DFT results

r2SCAN ΔSCF run on amorphous phase of In-Ga-Zn-O with 3:1:1 cation stoichiometry, O atom (of a hydroxyl; neighbours Ga at 1.92 Å (which has 6 O), Zn at 2.03 Å (5 O), In at 2.59 Å (6 O); H at 0.984 Å; 0.98 Å from the defect) at interstitial H (charge +1; as a hydroxyl; nearest metals Ga at 2.4 Å, Zn at 2.4 Å, Zn at 2.7 Å, In at 3.0 Å and In at 3.2 Å) (remark: a learned potential made the glass; without the cell's charged background, about 0.2 eV higher per unit of positive charge) finished: ΔEB(O 1s) with respect to the pristine-film O average = 1.44 eV
HSE06 ΔSCF on r2SCAN+rVV10 geometries run on clean (110) surface of In0.5Ga0.5As, O atom (bonded to C, and to Ga of the surface) of intact adsorbed HCOOH, coverage = 0.69/nm2 (remark: not checked against measurements; the alloy is an ordered stand-in; less sure, as electrons probably drifted into a level that the hole pulls down) finished: O 1s BE shift (reference: O attached to C in HCOOH vapor) = -1.01 eV
r2SCAN ΔSCF on HSE06+D3(BJ) geometries run on monolayer WS2 capped with amorphous HfO2, O atom (bonded to 4 Hf at 2.07 to 2.34 Å; 2.4 Å from the defect's centre; 6.1 Å into the amorphous HfO2 from the other interface) at an O vacancy (charge 0; 6.2 Å into the amorphous HfO2 from the interface) in a stack (remark: atoms' shifts narrowly missed their lab check; one small model of the interface) finished: O 1s core-level shift (CLS) referenced to the same atom in the defect-free cell = -0.02 eV
PBEsol ΔSCF on r2SCAN+rVV10 geometries run on clean (110) surface of InP, O atom (bonded to H and C) of intact adsorbed HCOOH, coverage = 0.68/nm2 (remark: not checked against measurements; less sure, as electrons probably drifted into a level that the hole pulls down) finished: O 1s binding energy shift relative to O bonded to H and C in gas-phase HCOOH = -2.01 eV
r2SCAN ΔSCF run on indium gallium oxide (amorphous, 1 In per 2 Ga), O atom (neighbours Ga at 1.84 Å (which has 4 O), Ga at 1.90 Å (5 O), Ga at 1.98 Å (5 O); 2.42 Å from the defect) at an O vacancy with two H 3.5 and 4.1 Å away (charge 0; as two H on metals; the missing O was bonded to 1 In and 2 Ga; the metals nearest to the vacant site are Ga at 2.0 Å, In at 2.0 Å, Ga at 2.3 Å, In at 3.0 Å and In at 3.5 Å) (remark: not checked against measurements; a learned potential made the glass) finished: ΔEB(O 1s) with respect to the pristine-film O average = -0.32 eV
r2SCAN ΔSCF run on indium zinc oxide (amorphous, 2 In per 1 Zn), O atom (of a hydroxyl; neighbours In at 2.27 Å (which has 6 O), In at 2.31 Å (4 O), In at 2.32 Å (6 O); H at 0.983 Å; 0.98 Å from the defect) at interstitial H (charge -1; as a hydroxyl; nearest metals Zn at 2.4 Å, In at 2.6 Å, In at 2.7 Å, Zn at 2.8 Å and In at 2.9 Å) (remark: a learned potential made the glass; it may ionize in a larger cell; metals trap two of the electrons, and in HSE06 such forms are almost never as stable as charge +1; includes a lasting rearrangement of the glass; without the cell's charged background, about 0.2 eV higher per unit of positive charge) finished: ΔEB(O 1s) with respect to the pristine-film O average = 1.26 eV
r2SCAN ΔSCF on r2SCAN+rVV10 geometries run on adsorbate-free Ru(0001), O atom (bonded to C and Ti, and to Ru of the surface; one of 3 alike) of intact adsorbed Ti(OiPr)4, coverage = 0.63/nm2 (remark: not checked against measurements) finished: core-level O 1s binding-energy shift (relative to O bonded to C and Ti in gaseous Ti(OiPr)4, after adding the adsorbate-free surface's work function) = 0.35 eV, initial-state part of the O 1s shift (relative to O bonded to C and Ti in gaseous Ti(OiPr)4, after adding the adsorbate-free surface's work function) = 2.64 eV, final-state (screening) part of the O 1s shift (relative to O bonded to C and Ti in gaseous Ti(OiPr)4, after adding the adsorbate-free surface's work function) = -2.29 eV
HSE06 ΔSCF on r2SCAN geometries run on indium zinc oxide (amorphous, 5 In per 1 Zn), O atom (of a hydroxyl; neighbours In at 2.24 Å (which has 6 O), In at 2.37 Å (6 O), In at 2.46 Å (6 O); H at 0.971 Å; 0.97 Å from the defect) at interstitial H (charge +1; as a hydroxyl; nearest metals In at 2.7 Å, Zn at 2.7 Å, In at 2.8 Å, In at 2.9 Å and In at 3.2 Å) (remark: a learned potential made the glass; includes a lasting rearrangement of the glass; without the cell's charged background, about 0.2 eV higher per unit of positive charge) finished: ΔEB(O 1s) with respect to the pristine-film O average = 1.62 eV
r2SCAN ΔSCF run on beta-Ga2O3 (space group C2/m), Al on Ga's site next to Be on Ga's site, charge -1, on the Ga site with 6 O at 1.94 to 2.07 Å and the Ga site with 4 O at 1.84 to 1.87 Å, atom: O with 1 Be at 1.84 Å, 2 Ga at 1.98 to 2.07 Å and 1 Al at 1.99 Å, 1.8 Å from the defect (remark: such values missed their lab check) finished: O 1s binding energy shift with respect to the corresponding site in the pristine bulk = -1.00 eV, O 1s core-level shift with respect to the site-averaged pristine bulk value = -0.90 eV, O 1s initial-state CLS vs. the equivalent site in defect-free bulk = -1.16 eV, core-hole screening component of the oxygen 1s XPS chemical shift vs. the same crystallographic site in the defect-free crystal = 0.16 eV
LAK ΔSCF on r2SCAN geometries run on amorphous In-Zn oxide (In:Zn = 1:2), O atom (of a hydroxyl; neighbours Zn at 1.97 Å (which has 4 O), Zn at 2.19 Å (5 O); H at 0.976 Å; 0.98 Å from the defect) at interstitial H (charge -1; as a hydroxyl; nearest metals Zn at 2.4 Å, Zn at 2.5 Å, Zn at 2.5 Å, Zn at 2.5 Å and In at 3.1 Å) (remark: a learned potential made the glass; it may ionize in a larger cell; metals trap two of the electrons, and in HSE06 such forms are almost never as stable as charge +1; includes a lasting rearrangement of the glass; without the cell's charged background, about 0.2 eV higher per unit of positive charge) finished: ΔEB(O 1s) with respect to the pristine-film O average = 0.68 eV
r2SCAN ΔSCF on HSE06 geometries run on amorphous Al2O3 on an amorphous InGaZn4O7 substrate, O atom (bonded to 2 Al at 1.77 to 1.79 Å and 1 In at 2.09 Å; bonded to the added In; 0.1 Å into the amorphous Al2O3 from the interface) at In on Al's site (charge 0; 0.9 Å into the amorphous Al2O3 from the interface) in a stack (remark: atoms' shifts narrowly missed their lab check; one small model of the interface) finished: O 1s core-level shift (CLS) referenced to the same atom in the defect-free cell = -0.44 eV
HSE06 ΔSCF on r2SCAN geometries run on indium gallium oxide (amorphous, 1 In per 1 Ga), O atom (of a hydroxyl; neighbours Ga at 2.09 Å (which has 4 O), In at 2.40 Å (6 O), In at 2.40 Å (6 O); H at 0.973 Å; 0.97 Å from the defect) at interstitial H (charge -1; as a hydroxyl; nearest metals Ga at 2.6 Å, In at 2.6 Å, In at 2.6 Å, Ga at 3.1 Å and In at 3.2 Å) (remark: a learned potential made the glass; it may ionize in a larger cell; metals trap two of the electrons, and in HSE06 such forms are almost never as stable as charge +1; includes a lasting rearrangement of the glass; without the cell's charged background, about 0.2 eV higher per unit of positive charge) finished: ΔEB(O 1s) with respect to the pristine-film O average = 0.64 eV
r2SCAN ΔSCF run on amorphous ZrO2 between TiN(001) electrodes with 5.2 more O per nm², O atom (bonded to 2 Zr at 1.96 to 2.11 Å with an angle of 120°; 1.4 Å from the defect's centre; 4.3 Å into the amorphous ZrO2 from the electrode's outer plane) at an O vacancy (4.1 Å into the amorphous ZrO2 from the electrode's outer plane) in a stack (remark: atoms' shifts narrowly missed their lab check; one small model of the interface; includes a wider rearrangement of the stack; atoms move off their sites; a lower structure may be missing; the shift's zero is unsure by a few tenths of an eV) finished: O 1s core-level shift relative to the mean binding energy 3 to 5.5 Å from the metal in defect-free amorphous ZrO2 = 0.23 eV
LAK ΔSCF on r2SCAN geometries run on amorphous In-Ga-Zn oxide (In:Ga:Zn = 1:4:1), O atom (neighbours Ga at 1.80 Å (which has 4 O), Ga at 1.83 Å (5 O); 2.92 Å from the defect) at an O vacancy holding one H (charge -1; as H on metal; the missing O was bonded to 3 Ga; nearest metals Ga at 1.7 Å, Ga at 1.7 Å, Ga at 1.7 Å, Ga at 3.5 Å and Ga at 3.7 Å) (remark: not checked against measurements; a learned potential made the glass; metals trap two of the electrons, and in HSE06 such forms are almost never as stable as charge +1; without the cell's charged background, about 0.2 eV higher per unit of positive charge) finished: ΔEB(O 1s) with respect to the pristine-film O average = -1.24 eV
r2SCAN ΔSCF on HSE06 geometries run on N-incorporated SiO2 on the polar surfaces of 4H-SiC, O atom (bonded to 3 Si at 1.75 to 1.76 Å; 4.2 Å from the defect's centre; 3.1 Å into the amorphous SiO2 from the interface at the Si face (0001) of 4H-SiC) at an O vacancy (charge +2; 5.4 Å into the amorphous SiO2 from the interface at the C face (000-1) of 4H-SiC) in a stack (remark: atoms' shifts narrowly missed their lab check; one small model of the interface; not converged with the cell's size) finished: EB − ⟨EB⟩ for O 1s (average taken inside the amorphous SiO2 without the defect) = 1.86 eV
PBEsol ΔSCF on r2SCAN+rVV10 geometries run on amorphous HfO2 with 6.7 OH groups/nm², O atom (bonded to H and C, and to Hf of the surface) of intact adsorbed tBuOH, coverage = 0.84/nm2 (remark: not checked against measurements; one small patch, and a learned potential made the glass) finished: core-level O 1s binding-energy shift (relative to O bonded to H and C in gaseous tBuOH) = -0.42 eV
PBEsol ΔSCF on HSE06 geometries run on SiO2/Si(110) interface, O atom (bonded to 2 Si at 1.61 to 1.62 Å with an angle of 138°; 2.2 Å from the defect's centre; 1.8 Å into the amorphous SiO2 from the interface) at a Si dangling bond (backed by two O and one Si) with added Cl (charge 0; 1.8 Å into the amorphous SiO2 from the interface) in a stack (remark: atoms' shifts narrowly missed their lab check; one small model of the interface) finished: EB − ⟨EB⟩ for O 1s (average taken inside the amorphous SiO2 without the defect) = -0.46 eV, initial-state term of the O 1s XPS chemical shift, measured from the mean peak position within the amorphous SiO2 layer of the model without the defect = 0.17 eV, O 1s CLS, screening part (ref. mean line inside defect-free a-SiO2) = -0.63 eV
PBEsol ΔSCF on r2SCAN geometries run on amorphous HfO2 capacitor with TaN(001) electrodes and 4.8 excess O atoms per nm², O atom (bonded to 1 Ta at 1.99 Å and 2 Hf at 2.11 to 2.34 Å; 2.6 Å from the defect's centre; 1.9 Å into the amorphous HfO2 from the electrode's outer plane) at O on N's site (0.9 Å outside the electrode's outer plane) in a stack (remark: atoms' shifts narrowly missed their lab check; one small model of the interface; the stack has a lower, rebuilt form; the shift's zero is unsure by a few tenths of an eV) finished: O 1s core-level shift relative to the mean binding energy 3 to 5.5 Å from the metal in defect-free amorphous HfO2 = -0.82 eV, O 1s core-level shift in the initial-state approximation, referenced to the average over sites 3–5.5 Å from the metal in defect-free a-HfO2 = -0.43 eV, final-state (screening) contribution to the O 1s binding-energy shift with respect to the mean peak position 3–5.5 Å from the metal in amorphous HfO2 without the defect = -0.39 eV
r2SCAN ΔSCF on HSE06 geometries run on GaN with SiO2 films on its polar faces, O atom (bonded to 2 Si at 1.64 to 1.65 Å with an angle of 139°; 2.3 Å from the defect's centre; 2.6 Å into the amorphous SiO2 from the interface at the Ga face (0001) of GaN) at an O vacancy (charge 0; 0.7 Å into the amorphous SiO2 from the interface at the Ga face (0001) of GaN) in a stack (remark: atoms' shifts narrowly missed their lab check; one small model of the interface) finished: O 1s core-level shift (CLS) referenced to the same atom in the defect-free cell = -0.23 eV
r2SCAN ΔSCF run on wurtzite BeO (space group P63mc, No. 186), B dopant on a Be site paired with H in an interstitial position, charge 0, atom: O with 3 Be at 1.57 Å, 2.4 Å from the defect (remark: such values missed their lab check) finished: O 1s core-level shift relative to the perfect crystal = -1.41 eV, initial-state term of ΔEB(O 1s) (defective minus perfect crystal) = -1.36 eV, final-state term of the O 1s CLS (referenced to the defect-free bulk) = -0.05 eV
LAK ΔSCF on r2SCAN geometries run on gallium zinc oxide (amorphous, 1 Ga per 5 Zn), O atom (neighbours Zn at 1.82 Å (which has 3 O), Zn at 1.98 Å (4 O), Zn at 2.03 Å (4 O), Zn at 2.03 Å (4 O); 3.03 Å from the defect) at an O vacancy (charge +2; the missing O was bonded to 5 Zn; nearest metals Zn at 2.3 Å, Zn at 2.3 Å, Zn at 2.4 Å, Zn at 2.6 Å and Zn at 2.7 Å) (remark: not checked against measurements; a learned potential made the glass; includes a lasting rearrangement of the glass; without the cell's charged background, about 0.2 eV higher per unit of positive charge) finished: ΔEB(O 1s) with respect to the pristine-film O average = 0.75 eV
PBEsol ΔSCF on HSE06 geometries run on amorphous SiO2 with an orthorhombic Hf0.5Zr0.5O2(100) overlayer, O atom (bonded to 1 H at 0.96 Å and 1 Si at 1.65 Å with an angle of 115°; bonded to the added H; 1.3 Å into the amorphous SiO2 from the interface) at interstitial H (charge +1; 2.1 Å into the amorphous SiO2 from the interface) in a stack (remark: atoms' shifts narrowly missed their lab check; one small model of the interface; the alloy is an ordered stand-in) finished: O 1s core-level shift (CLS) referenced to the same atom in the defect-free cell = 2.31 eV, ΔEB^initial(O 1s) vs. the same atom without the defect = 1.37 eV, ΔEB^final(O 1s), screening term only, vs. the same atom without the defect = 0.94 eV
PBEsol ΔSCF on r2SCAN+rVV10 geometries run on bare GaAs(110), O atom (bonded to H and C) of intact adsorbed HCOOH, coverage 0.74 per nm² (remark: not checked against measurements; less sure, as electrons probably drifted into a level that the hole pulls down) finished: O 1s binding energy shift relative to O bonded to H and C in gas-phase HCOOH = -1.77 eV
PBEsol ΔSCF on HSE06 geometries run on amorphous Al2O3 on an amorphous SiO2 substrate, O atom (bonded to 3 Al at 1.75 to 2.00 Å; 2.4 Å from the defect's centre; 3.0 Å into the amorphous Al2O3 from the interface) at an O vacancy with added 2 H (charge +4; 1.4 Å into the amorphous Al2O3 from the interface) in a stack (remark: atoms' shifts narrowly missed their lab check; one small model of the interface; includes a wider rearrangement of the stack; an unsure alignment; the passivant doesn't stay bonded at the defect) finished: O 1s core-level shift (CLS) referenced to the same atom in the defect-free cell = 2.09 eV, ΔEB^initial(O 1s) vs. the same atom without the defect = 2.08 eV, ΔEB^final(O 1s), screening term only, vs. the same atom without the defect = 0.01 eV